crystal, space group, functional, calculated band gap [eV]
ordered Tl2CSe0.5S2.5, "C2, No. 5", DFT-HSE06, 2.48